Simulation summary

DFT-HSE06 predicts that a complex of Mg replacing Si and O replacing N in beta-Si3N4 (space group P63/m) (charge +1, spin 1, on the N site with 3 Si at a mean 1.74 Å, about C1 symmetry, nucleus: N with 2 Si at 1.73 to 1.74 Å and 1 Mg at 2.01 Å, 3.09 Å from the atom with the most spin) has a ¹⁴N Fermi contact hyperfine constant of 10.5 MHz, a ¹⁴N dipolar HFCC A_dip (A∥ = A_iso + 2A_dip) of 16.8 MHz, a ¹⁴N quadrupole coupling constant e²qQ/h of 4.42 MHz, an EFG asymmetry parameter η of 0.66, a Voronoi spin population of the atom of 0.707 electrons and a local s-channel spin population (PAW-sphere projection) of 0.016 electrons.